Computed values

| compound | case | theory | effective coordination number of Y | mean bond length of Y [Å] | effective coordination number of Zr | mean bond length of Zr [Å] | effective coordination number of O | mean bond length of O [Å] |
|---|---|---|---|---|---|---|---|---|
| ZrO2:Y (Pca2₁, 6.25% cation-site substitution, 1.56% of O sites vacant for charge balance) | stress-free, one quasi-random Zr30Y2O63 cell | r2SCAN+rVV10 | 6.4 | 2.260 | 6.6 | 2.144 | 3.4 | 2.148 |